4H-carborundum, Ti_Si–C_Si complex, 4H polytype, charge -1, spin 1/2, on the quasi-cubic site of Si and the quasi-cubic site of Si, about C1 symmetry, nucleus: Si with 4 C at 1.83 to 1.90 Å, 3.16 Å from the atom with the most spin
functional: hybrid DFT (HSE06)
remark: the isotropic part lacks core polarization
²⁹Si A-tensor principal component of least magnitude: -33.6 MHz
intermediate-magnitude principal value of the ²⁹Si hyperfine tensor: -33.9 MHz
largest-magnitude principal value of the ²⁹Si hyperfine tensor: -39.8 MHz